Computed values

## As1 P1 Zn1 (R3m)
SCAN+rVV10 results
remark: doubtful: it includes the strain energy of another functional's geometry
enthalpy of formation: 0.22 eV/atom

## Au5 Ti1 (Cmmm)
PBEsol results
enthalpy of formation: -0.18 eV/atom

## TaVSi4 (P4/mmm), 1 + 1 superlattice
MACE-MPA-0 (machine-learned potential) results
enthalpy of formation: -0.42 eV/atom

## Cu5 Mn1 (Amm2)
MACE-MPA-0 (machine-learned potential) results
remark: not the ground state
enthalpy of formation: 0.07 eV/atom

## Ni3 Pt3 Ti4 (C2/m), 2 + 2 superlattice
MACE-MPA-0 (machine-learned potential) results
enthalpy of formation: -0.65 eV/atom

## Ga1 Pt1 Si1 (P4/nmm)
r²SCAN-L results
remark: doubtful: it includes the strain energy of another functional's geometry
enthalpy of formation: -0.44 eV/atom

## A15 Mo3Ir
PBEsol results
enthalpy of formation: -0.10 eV/atom

## Ir2 Ta1 V1 (P4/mmm), 4 + 4 superlattice
PBEsol results
enthalpy of formation: -0.51 eV/atom

## Br4 Cl2 K1 Na1 Nb1 (Cm), 1 + 1 superlattice
r2SCAN results
enthalpy of formation: -1.59 eV/atom

## Au2 Ga1 (Pnma)
r2SCAN results
enthalpy of formation: -0.11 eV/atom

## Hg2 Se2 Te1 Zn1 (Cmc2_1)
LDA results
remark: doubtful: it includes the strain energy of another functional's geometry
enthalpy of formation: -0.29 eV/atom

## TaNbAl6 (P4/mmm), 1 + 1 superlattice
MS-PBEl results
enthalpy of formation: -0.38 eV/atom